DFT results

CuCoP2O7 (space group P1)
functional: r2SCAN+U
shear elastic modulus: 38 GPa
Young's modulus: 101 GPa

triclinic MnZr$_3$(P$_2$O$_7$)$_4$ (space group P1, no. 1)
functional: r²SCAN
shear elastic modulus: 44 GPa
Young's modulus: 97 GPa

tetragonal lutetium tetraboride (space group P4/mbm, no. 127)
functional: r2SCAN+rVV10
shear elastic modulus: 135 GPa
Young's modulus: 327 GPa

fcc lanthanum (space group Fm-3m, no. 225)
functional: r²SCAN
shear elastic modulus: 11 GPa
Young's modulus: 28 GPa
measured: La (dhcp, P63/mmc): shear modulus 14.9 GPa, Young's modulus 38 GPa

orthorhombic Sc$_{11}$Ga$_{20}$WO$_{48}$ (space group F222, no. 22)
functional: r²SCAN
shear elastic modulus: 86 GPa
Young's modulus: 223 GPa

triclinic Cu$_{31}$Ag$_9$ (space group P1, no. 1)
functional: r²SCAN
shear elastic modulus: 42 GPa
Young's modulus: 115 GPa

rhombohedral BaNb$_2$V$_2$O$_{11}$ (space group R-3m, no. 166)
functional: r²SCAN
shear elastic modulus: 42 GPa
Young's modulus: 109 GPa

tetragonal UAlGe2 (space group P4/mmm)
functional: r²SCAN
shear elastic modulus: 62 GPa
Young's modulus: 152 GPa